First-principles data

When C₃H₁₂AlN [R3m] (biaxial ε∥ = +2.4%, (112̄0) plane) is calculated with r²SCAN+D3(BJ), the volume per atom is 9.5 Å³ per atom.
When K₂BaIrO₄ [I4̄m2] (biaxial ε∥ = -2%, (001) plane) is calculated with optB88-vdW, the net magnetization is 0.00 μB per atom.
We ran GAM on Ga₂InAs₂Sb [P3m1] (remark: doubtful: differences from other cells or methods may come from unequal k-meshes, smearings or other settings) and found that its arithmetic mean of the Voigt and Reuss shear moduli is 28.37 GPa, its polycrystalline Young's modulus (Hill) is 69.21 GPa, its second-order elastic constant C11 is 80.98 GPa, its second-order elastic constant C12 is 24.22 GPa, its second-order elastic constant C13 is 16.06 GPa and its second-order elastic constant C33 is 96.27 GPa.
When Li2YScSe4 [P2/m] is calculated with r²SCAN, the volume per atom is 21.9 Å³ per atom.